{"formula": "delafossite CoCuO2", "sg": "R-3m", "case": "gap: HSE06, wavelength: 246, period: 100, width: 30, height: 150", "xc": "r2SCAN+U with the gap of HSE06, with independent particles", "film RI at 246 nm": 2.85, "extinction coefficient κ of the film at a wavelength of 246 nm": 1.72}